{"formula": "gaseous GeH2Br", "case": "name: bromogermyl radical", "xc": "binary-encounter-Bethe (BEB) theory on G0W0 levels//ωB97X-D3(BJ)", "remark": "not checked against measurements", "total electron-impact ionization cross section at 70 eV [Å²]": 8.94, "total electron-impact ionization cross section at 100 eV [Å²]": 8.20, "total electron-impact ionization cross section at 200 eV [Å²]": 5.97, "total electron-impact ionization cross section at 500 eV [Å²]": 3.28, "total electron-impact ionization cross section at 1000 eV [Å²]": 1.93}
{"formula": "gaseous Hf(NHSiH2NHSiH2CH3)(MeCp)2(CH3)", "xc": "ωB97X-D3(BJ)", "dipole moment [D]": 1.58}
{"formula": "α-cristobalite SiO2(101) with 4.9 Q³ silanols/nm²", "case": "V atom (in Cl3HOV; bonded to O and 3 Cl, and to O of the surface) of the adsorbed product of the step O-H* + VOCl3 → O-VCl3(OH)*, coverage 0.61 per nm²", "xc": "r2SCAN+rVV10", "remark": "the product may have lower forms", "bond length V-O [Å]": 1.68, "shortest bond length V-Cl [Å]": 2.16, "longest bond length V-Cl [Å]": 2.50, "bond length V-O (to the surface) [Å]": 1.73, "height above the adsorbate-free surface's top heavy atom [Å]": 1.5}
{"formula": "F-43m SiGe containing 7.3×10²⁰ cm⁻³ of Cd_Si defects (3.12% of Si sites)", "case": "ordered alloy, periodic array of neutral dopants, at the undoped r2SCAN lattice, no spin-orbit coupling", "xc": "LAK on r2SCAN geometries", "remark": "not checked against measurements; its carriers are neither clearly free nor bound", "shift of the conduction band edge on doping (aligned at the host's cores) [eV]": 0.068, "spectral weight kept by the conduction band edge [%]": 97, "share of the conduction band edge on Cd [%]": 0.9, "spin splitting of the conduction band edge (minority minus majority) [eV]": 0.013}
{"formula": "amorphous In-Ga-Zn oxide (In:Ga:Zn = 1:4:1)", "case": "O atom (bonded to 3 In; 3.48 Å from the defect) at an O vacancy holding one H (charge +1; as H on metal; the missing O was bonded to 3 Ga; nearest metals Ga at 1.7 Å, Ga at 1.9 Å, Ga at 2.4 Å, Ga at 3.6 Å and Ga at 3.8 Å)", "xc": "DFT-r2SCAN", "remark": "such values missed their lab check; a learned potential made the glass", "quadrupole coupling C_Q of ¹⁷O [MHz]": 4.95, "field-gradient asymmetry η": 0.42}
{"formula": "polar orthorhombic (Pca21) HfO2 with Gd on 12.5% of the cation sites and compensating vacancies on 3.12% of the O sites", "case": "(111) film at 0% biaxial strain, one quasi-random Hf28Gd4O62 cell, uniform polarization reversal through the tetragonal structure", "xc": "DFT-r2SCAN", "remark": "not checked against measurements; the tetragonal structure is distorted", "switching barrier [meV per formula unit]": 46.3, "energy of the reversed state relative to the start, with the dopants left in place [meV per formula unit]": 40.8, "spontaneous polarization (half the charge switched along c) [μC/cm²]": 36.2}
{"formula": "gaseous SiMe(OMe)3", "case": "name: trimethoxy(methyl)silane", "xc": "binary-encounter-Bethe (BEB) theory on G0W0 levels//ωB97X-D3(BJ)", "remark": "not checked against measurements", "electron energy at the peak of the ionization cross section [eV]": 80}
{"formula": "Ge-Si bond breaking by HF(aq) in SiGe modeled as a GeH2F-SiH3 cluster", "case": "3 further explicit waters, etchant at 1 mol/L, direct path with no adduct", "xc": "DLPNO-CCSD(T)/CBS//B3LYP-D4 plus ωB97M-V/SMD solvation", "remark": "this method missed its lab check; the change with temperature is unreliable; ωB97M-V's barriers for Ge and SiGe are far above those from measured etch rates", "log10 of the Eyring rate per bond in s⁻¹ (80 °C, 1 mol/L of etchant)": -14.2}
{"formula": "Ru(C6H6)(chd) adsorbed on Al-terminated RuAl(100) precovered with 22.3 Ru per nm²", "case": "1.61 nm² cell, chd: 1,3-cyclohexadiene", "xc": "rev-vdW-DF2", "remark": "this method missed its lab check on clean surfaces; the surface itself rearranges; an adsorbate's ring lies on the surface, and has nearly left its metal; it may split as it lands; the search may have missed a lower arrangement of the layer; it binds differently on the clean surface", "change in adsorption energy from the clean surface (positive if weaker) [eV]": -6.22}
{"formula": "m-HfO2", "case": "Si_{Hf}-W_{Hf}, charge +2", "xc": "DFT-r2SCAN", "Bader charge of Hf (one atom 3.0 Å from the defect's centre) [e]": 2.68, "Bader charge of O (one atom 3.1 Å from the defect's centre) [e]": -1.19, "Bader charge of O (one atom 3.3 Å from the defect's centre) [e]": -1.29, "Bader charge of O (one atom 3.5 Å from the defect's centre) [e]": -1.47, "Bader charge of O (one atom 3.6 Å from the defect's centre) [e]": -1.24, "Bader charge of O (one atom 3.7 Å from the defect's centre) [e]": -1.19}
{"formula": "gas-phase reaction CH3CH2NCH2 → C2H5 + CH2N", "xc": "rev-vdW-DF2//PBE0-D3(BJ)", "reaction enthalpy at 298 K [kJ/mol]": 302.8}
{"formula": "CaF2", "sg": "Fm-3m", "case": "O on F's site, charge -1, Td symmetry, local vibrational mode: the only one, 3-fold degenerate", "xc": "DFT-r2SCAN", "harmonic wavenumber [cm-1]": 481, "harmonic wavenumber (from the fewer displacements used to compare functionals) [cm-1]": 483, "harmonic wavenumber (¹⁸O in place of ¹⁶O at the defect's O) [cm-1]": 464}